DFT results

crystal & symmetry & case & experimental value & functional & remark & ionization energy [eV] \\
\hline
RbMgSb & P4/nmm & (100) surface, 7.3 Å film & - & r2SCAN+D3(BJ) & - & 3.59 \\
CdZn4S3Se2 & I-4m2 & (100) surface, 3.9 Å film & - & DFT (r2SCAN) & - & 5.70 \\
Pb$_3$S$_2$Se (100) & Immm & 4.2 Å thick & - & LAK & - & 4.92 \\
CsBr$_2$ (110) & I4/mmm & 10.3 Å thick & - & WC & - & 5.38 \\
KCNS & - & (010)-oriented slab, ~13 Å thick, outermost S replaced by O & - & DFT-PBEsol & - & 5.72 \\
Mo$_2$SeS$_3$ & Pm & freestanding sheet, 3-layer-thick film & - & r2SCAN+rVV10 & doubtful & 5.91 \\
InSb$_3$S$_6$ & Cmc2$_1$ & freestanding sheet, 1-layer-thick film & - & DFT (r2SCAN) & - & 6.06 \\
CdBiS$_2$Cl (110) & C2/m & 11.3 Å thick & - & DFT (r2SCAN) & - & 6.28 \\
HMnCl$_3$ & P-1 & freestanding sheet, 2-layer-thick film & - & hybrid DFT (HSE06) & not the ground state & 7.46 \\
InAlBSb3 & Cm & (010) surface, 8.3 Å film & - & DFT-PBEsol & - & 4.66 \\
BaAgSbSe$_3$ (001) & P2$_1$/m & 9.0 Å thick & - & DFT-PBEsol & - & 5.38 \\
In4AlP5 & I-4m2 & (100) surface, 8.2 Å film & - & hybrid DFT (HSE06) & - & 5.72 \\
Na2InGaSe4 & I-4 & (100) surface, 10.1 Å film & - & BEEF-vdW & - & 5.57 \\
KZnSb (11-20) & P6$_3$/mmc & 9.0 Å thick & - & DFT-PBEsol & - & 3.96 \\
Ga2Te5 & I4/m & (101) surface, 5.1 Å film & - & DFT (r2SCAN) & - & 5.51 \\
cadmium difluoride (110) & P4$_2$/mnm & 14.5 Å thick & CdF2 (Fm-3m): ionisation energy 11.7 eV (photoemission threshold, Ar-sputtered and annealed surface, UPS) & DFT-PBEsol & - & 8.09 \\